First-principles data

We ran LAK on r²SCAN geometries on an O atom (bonded to 3 In and 1 Zn; 2.71 Å from the defect) at an O vacancy (charge 0; the missing O was bonded to 4 In; nearest metals In at 1.9 Å, In at 2.3 Å, In at 2.6 Å, In at 2.6 Å and In at 2.8 Å) in amorphous In-Ga-Zn oxide (In:Ga:Zn = 3:1:1) (remark: such values missed their lab check; a learned potential made the glass; it may ionize in a larger cell) and found that its ¹⁷O quadrupole coupling constant (C_Q) is 2.61 MHz.
When an Ir_{Al} center in aluminum nitride (AlN) (q = +1, S = 1/2, approximately C1 symmetry) is calculated with PBEsol on HSE06 geometries, the total spin-up minus spin-down population of the Al atoms is 0.09 electrons, the total spin-up minus spin-down population of the Ir atoms is 0.51 electrons and the total spin-up minus spin-down population of the N atoms is 0.41 electrons.
We ran r²SCAN+rVV10 on a surface O atom (bonded to H and Zn, and to Ga of the adsorbate; 0.6 Å above the adsorbate-free surface's top heavy atom) beside the adsorbed product of the step O-H* + GaCl3 → O-GaCl2* + HCl on hydroxyl-terminated wurtzite ZnO(0001) with bridging OH at a surface density of 5.6 nm⁻² (adsorbed at an areal density of 0.92/nm²) (remark: the slab has an unscreened polarization field; the product may have lower forms) and found that its bond length d(O-H) is 0.96 Å, its bond length d(O-Zn) is 2.04 Å and its bond length between surface O and adsorbate Ga is 1.90 Å.
When an In atom (bonded to 5 O; 3.94 Å from the defect) at an O vacancy (charge +2; the missing O was bonded to 1 In, 2 Ga and 1 Zn; nearest metals In at 2.3 Å, Ga at 2.3 Å, Ga at 2.4 Å, Zn at 2.9 Å and Ga at 3.0 Å) in amorphous mixed oxide of indium, gallium and zinc in the atomic proportions 3:2:1 is calculated with HSE06 on r²SCAN geometries (remark: such values missed their lab check, which had only other elements; a learned potential made the glass), the C_Q (e²qQ/h) of ¹¹⁵In is -342 MHz.
We ran ωB97M-V//ωB97X-D3(BJ) on the gas-phase reaction MoO2(acac)2 + SiH(NH2)3 → MoH(O)(OSi(NH2)3)(acac)2 (second reactant: a molecular model of a hydride on nitride; surface modeled: silicon nitride; acac: acetylacetonate) (remark: not checked against measurements; a species has a lower, rearranged form) and found that its 298 K reaction enthalpy is -49.3 kJ/mol, its Gibbs free energy change for the reaction at 100 °C and 1 bar is 28.5 kJ/mol, its Gibbs free energy change for the reaction at 200 °C and 1 bar is 49.9 kJ/mol, its Gibbs free energy change for the reaction at 300 °C and 1 bar is 71.2 kJ/mol and its Gibbs free energy change for the reaction at 400 °C and 1 bar is 92.4 kJ/mol.
We ran HISS on Ga on Hf's site near the interface of amorphous HfO2 on amorphous In3GaZn2O8 (5.8 Å into the amorphous HfO2 from interface 1, at a site bonded to 6 O) (remark: one site in one model; involves a charge at which the stack's own anions bond to each other; the same calculation in HSE06 missed its lab check) and found that its effective Hubbard correlation energy U of the defect at charge 0 is -1.26 eV.
We ran r²SCAN+rVV10 on a freestanding (011)-oriented Hf0.5Zr0.5O2 thin film 16 cation layers thick, cut from the ferroelectric orthorhombic Pca2_1 phase (polar axis along c, alternating Hf and Zr planes, clean surfaces) (remark: this method missed its lab check; it may have no barrier to the lower form; only metastable) and found that its Δd_1,2/d_bulk (cation layers counted from the positive-polarization face) is -25.0 %, its Δd_2,3/d_bulk (cation layers counted from the positive-polarization face) is 15.4 %, its Δd_3,4/d_bulk (cation layers counted from the positive-polarization face) is -4.5 %, its Δd_4,5/d_bulk (cation layers counted from the positive-polarization face) is 3.4 %, its Δd_5,6/d_bulk (cation layers counted from the positive-polarization face) is -0.7 % and its Δd_6,7/d_bulk (cation layers counted from the positive-polarization face) is 0.9 %.
We ran r²SCAN+rVV10 on a loss peak (mostly the O-H stretch of weakly hydrogen-bonded OH bonded to Hf and Si) in the infrared difference spectrum (after less before, reacting groups only, field normal to the surface, 20 cm-1 line width) of the step O-H* + (O)2HfCl2* → (O)3HfCl* + HCl (earlier: HfCl4 binds at O-H and loses Cl as HCl, then the grafted group loses Cl as HCl to another O-H) on amorphous SiO2 with 4.1 OH per nm² (1.5 nm² cell) (remark: such values missed their lab check in r2SCAN+rVV10; one small patch, and a learned potential made the glass; the product may have lower forms) and found that its harmonic vibrational frequency is 3646 cm-1.
When gaseous PH2(OtBu) (name: (tert-butoxy)phosphine) is calculated with binary-encounter-Bethe (BEB) theory on G0W0 levels//ωB97X-D3(BJ) (remark: not checked against measurements), the electron energy at which the ionization cross section peaks is 74 eV.
When In-doped MgZnO2 (Pmc2₁) with 3.12% of the Mg sites replaced by In (6.6×10²⁰ cm⁻³) (ordered alloy, neutral dopants in a periodic supercell, undoped r2SCAN lattice parameters, without SOC) is calculated with LAK on r²SCAN geometries (remark: not checked against measurements), the Fermi level relative to the conduction band minimum is 0.663 eV.
We ran PBEsol ΔSCF on r²SCAN+rVV10 geometries on a surface Al atom (bonded to 3 O, and to N of the adsorbate; 0.3 Å above the adsorbate-free surface's top heavy atom) beside intact adsorbed HNEtMe on bare α-Al2O3(0001) (coverage 0.73 per nm²) (remark: its calibration, in a metal, may not carry over) and found that its E_B(Al 2p3/2) (adsorbate-free surface E_vac = 0, calibrated to one experimental line) is 78.11 eV.
We ran PBEsol on HSE06 geometries on Al_{Ga}–Mn_{Ga} in gallium nitride (GaN) (charge 0, spin 2, about Cs symmetry, nucleus: Ga with 4 N at 1.94 to 1.95 Å, 3.2 Å from the atom with the most spin, mean of 2 alike) (remark: the sign means little, as η is near 1) and found that its ⁶⁹Ga quadrupolar coupling constant C_Q is -3.02 MHz.
We ran RPBE//r²SCAN+rVV10 on the reaction O-H* + SnMe(NMe2)3 → O-Sn(NMe2)3* + CH4 (first ligand exchange) on hydroxylated rutile-phase SnO2(110) bearing 4.7 terminal and 4.7 bridging OH groups per nm² (1.29 nm² surface cell) (remark: not checked against measurements; charge probably enters the slab's conduction band, so it's sensitive to the k-mesh and method; sensitive to the slab's thickness) and found that its precursor-state adsorption energy before reaction (negative = bound) is 0.45 eV and its E_rxn at the most stable site found (separated products vs. separated reactants) is 0.46 eV.
We ran r²SCAN+rVV10//rev-vdW-DF2 on the surface reaction MoN(PF3)(ads) → MoN(ads) + PF3(ads) on Mo/N-terminated β-Mo2N(001) (remark: this method puts whole depositions too far uphill; a ligand is bound by another atom than usual) and found that its reaction energy for separately adsorbed reactants and products is 0.13 eV.
We ran binary-encounter-Bethe (BEB) theory on G0W0 levels//ωB97X-D3(BJ) on gaseous GaMe2(CH2Ph) (name: (benzyl)dimethylgallium) (remark: not checked against measurements) and found that its electron-impact ionisation rate coefficient for Maxwellian electrons at kT = 2 eV is 9.9e-16 m³/s, its electron-impact ionisation rate coefficient for Maxwellian electrons at kT = 3 eV is 6.9e-15 m³/s, its electron-impact ionisation rate coefficient for Maxwellian electrons at kT = 5 eV is 4e-14 m³/s and its electron-impact ionisation rate coefficient for Maxwellian electrons at kT = 10 eV is 2e-13 m³/s.
When gaseous MnCp(CO)2(PF3) (name: dicarbonyl(cyclopentadienyl)(trifluorophosphine)manganese) is calculated with binary-encounter-Bethe (BEB) theory on G0W0 levels//ωB97X-D3(BJ) (remark: not checked against measurements), the electron-impact ionisation rate coefficient for Maxwellian electrons at kT = 2 eV is 7.2e-16 m³/s, the electron-impact ionisation rate coefficient for Maxwellian electrons at kT = 3 eV is 4.9e-15 m³/s, the electron-impact ionisation rate coefficient for Maxwellian electrons at kT = 5 eV is 3e-14 m³/s and the electron-impact ionisation rate coefficient for Maxwellian electrons at kT = 10 eV is 1.6e-13 m³/s.
When Bi_{Ge}–P_{Ge} in germanium (Ge) (net magnetization 1 μB (q = +1), 0 μB (q = 0)) is calculated with DD-r²SCAN (remark: one charge is never the lowest (negative U); it has rearranged away from the named sites; one vibration describes it poorly; from an extrapolated curve; such barriers missed their lab check, and real ones can be far lower), the classical electron trapping barrier from configuration-coordinate potential energy curves, defect charge +1 before capture is 0.02 eV, the non-radiative electron-capture barrier by Marcus theory, starting from charge state +1 is 0.00 eV and the Marcus barrier for hole capture in charge state 0 is 0.04 eV.
When a Zn_{Si} center in 4H-silicon carbide (P63mc) (4H, Si(h) site, q = -1, S = 1/2, n_def = 1×10²⁰ cm⁻³, no phonon-carrier scattering) is calculated with r²SCAN + T-matrix and Boltzmann transport (remark: this method missed its lab check on dopants that give free carriers; the defect's scattering is probably a little low; leaves out scattering by the defect's spin or reorientation; rough, as its electronic state depends on the k-points), the mean phonon relaxation rate due to defect scattering at 2 THz is 0.48 ns⁻¹, the mean phonon relaxation rate due to defect scattering at 3 THz is 3.5 ns⁻¹, the mean phonon relaxation rate due to defect scattering at 4 THz is 29 ns⁻¹, the mean phonon relaxation rate due to defect scattering at 6 THz is 220 ns⁻¹, the mean phonon relaxation rate due to defect scattering at 8 THz is 94 ns⁻¹ and the mean phonon relaxation rate due to defect scattering at 12 THz is 110 ns⁻¹.
We ran r²SCAN+rVV10 on the band of the antisymmetric C-H stretch of CH3 bonded to Si (6 modes per cell) at the reacting site after the step O-H* + SiMe3(NMe2) → O-SiMe3* + HNMe2 on amorphous HfO2 with 6.7 OH/nm² (cell area 1.2 nm²) (remark: not checked against measurements; one small patch, and a learned potential made the glass; the product may have lower forms) and found that its infrared intensity per cell for polarization perpendicular to the surface is 30 km/mol.
We ran r²SCAN with HSE06 band edges on a Mo_{Si} center in zirconium silicate (ZrSiO4) (I41/amd) (at the chemical-potential limit giving the lowest formation energy, Δμ(Mo) = -2.09 eV, Δμ(Si) = -5.06 eV (elemental references)) (remark: not checked against measurements) and found that its formation energy (charge +2, Fermi level at VBM) is -4.16 eV, its formation energy (charge +1, Fermi level at VBM) is -1.11 eV, its formation energy (charge 0, Fermi level at VBM) is 2.70 eV, its formation energy (charge -1, Fermi level at VBM) is 7.88 eV, its formation energy (charge -2, Fermi level at VBM) is 14.02 eV and its formation energy (charge -3, Fermi level at VBM) is 19.79 eV.
When a Ni_{C} center in diamond (carbon) (charge 0, spin 1, about C3v symmetry, nucleus: C with 4 C at 1.52 to 1.55 Å, 3.91 Å from the atom with the most spin, mean of 6 alike) is calculated with DD-PBE0 on HSE06 geometries, the ¹³C isotropic hyperfine parameter a_iso is 12.2 MHz, the anisotropic ¹³C HFC A_aniso (A∥ = A_iso + 2A_aniso) is 1.76 MHz and the integrated spin magnetization in the atom's Voronoi volume is 0.025 electrons.
When an O atom (bonded to 2 In and 1 Ga; 2.85 Å from the defect) at an O vacancy (charge 0; the missing O was bonded to 2 In and 1 Ga; nearest metals In at 1.9 Å, In at 2.1 Å, Ga at 2.1 Å, In at 3.4 Å and In at 3.5 Å) in a-In-Ga-O (cation ratio In:Ga = 3:1) is calculated with HSE06 on r²SCAN geometries (remark: such values missed their lab check; a learned potential made the glass; it may ionize in a larger cell), the ¹⁷O quadrupole coupling constant (C_Q) is 6.02 MHz.
When a lone Ni adatom at a square-microfaceted A step on Rh(111) is calculated with transition-state theory on r²SCAN+rVV10 with PBEsol's prefactor (remark: this method missed its lab check on barriers; the slab's magnetism may be an artefact), the Γ_hop per path on the terrace at 25 °C is 1.6e+09 s⁻¹, the Γ_hop per path on the terrace at 100 °C is 7e+09 s⁻¹, the Γ_hop per path on the terrace at 250 °C is 3.8e+10 s⁻¹ and the Γ_hop per path on the terrace at 400 °C is 9.7e+10 s⁻¹.
When COOH on acac-precovered Mo(110) (2.3 acac/nm²) (1.75 nm² cell, acac: acetylacetonate) is calculated with optB88-vdW//rev-vdW-DF2 (remark: the same calculation in rev-vdW-DF2 missed its lab check on clean surfaces; the layer has a lower arrangement that the search missed; the clean surface's cell may differ in width), the ΔE_ads relative to the clean surface (positive = weaker adsorption) is 0.42 eV.
When a freestanding (100) thin film (t = 0.42 nm) of Cu3Al (Pmmn) ([001] transport at 300 K, 2 atomic layers, axes labelled so that a is shorter than b) is calculated with RPBE on rescaled r²SCAN geometries (remark: not checked against measurements), the ballistic conductance per unit width for a Fermi level shift of -0.2 eV is 4.41 G₀/nm, the ballistic conductance per unit width for a Fermi level shift of -0.1 eV is 4.90 G₀/nm, the ballistic conductance per unit width for a Fermi level shift of +0.1 eV is 6.72 G₀/nm and the ballistic conductance per unit width for a Fermi level shift of +0.2 eV is 6.56 G₀/nm.
We ran rev-vdW-DF2 on r²SCAN+rVV10 geometries on one Ne atom in amorphous GeS2 network (at one cell's bottleneck, in a ring of 9 Ge and 8 S atoms, centred 2.4 Å from the nearest atom of the undisturbed glass, closest contact Ne to S 2.84 Å) (remark: not checked against measurements; a learned potential made the glass; a lower site may be missing; the top is approximate, as no saddle converged) and found that its diffusion activation energy E_D (maximum along the most favourable pathway through the glass, measured from the most stable site) is 0.41 eV.
We ran binary-encounter-Bethe (BEB) theory on G0W0 levels//ωB97X-D3(BJ) on gaseous AlCl3(AsH3) (name: (arsine)trichloroaluminium) (remark: not checked against measurements) and found that its electron energy at which the ionization cross section peaks is 64 eV.
We ran r²SCAN+rVV10 on the reaction Zn(N2H4)2* + 2 F* → Zn vacancy + ZnF2(N2H4)2(g) at a top Zn atom (originally bonded to 5 F) on ZnF2 (110) (1.65 nm² surface cell) (remark: not checked against measurements; a state may be metastable) and found that its E_des of the etch product is 4.90 eV.
We ran DFT (r2SCAN) on cadmium telluride (CdTe) (F-43m) (stretched equally in all directions within (111), thickness unconstrained) and found that its small-strain biaxial modulus is 72 GPa.
We ran DD-PBE0 on HSE06 geometries on S_{Si}–Ni_{i} in silicon (Si) (charge +1, spin 1/2, about C1 symmetry, nucleus: S with 1 Ni at 2.22 Å and 3 Si at 2.29 to 2.49 Å, part of the defect, 2.22 Å from the atom with the most spin) and found that its e²Qq/h of ³³S is 19.2 MHz and its integrated spin magnetization in the atom's Voronoi volume is 0.064 electrons.
We ran TASK on V_N+O near the SiO2-on-Si3N4 interface (z = 1.8 Å into amorphous Si3N4, with z = 0 at interface 1) (remark: one site in one model; shallow levels aren't counted) and found that its stable charge state at the a-Si3N4 VBM is 1 e and its equilibrium defect charge in the n-type limit, E_F = E_C of amorphous Si3N4 is -1 e.
We ran PBEsol ΔSCF on r²SCAN+rVV10 geometries on a C atom (bonded to 3 H and Si; one of 2 alike) of intact adsorbed SiMe2(NMe2)2 on bare Pt(111) (coverage 0.94 per nm²) (remark: its lab check passed, but had no case like this) and found that its C 1s core-level binding energy (CLBE, Fermi-level reference, aligned to one measured peak) is 284.17 eV.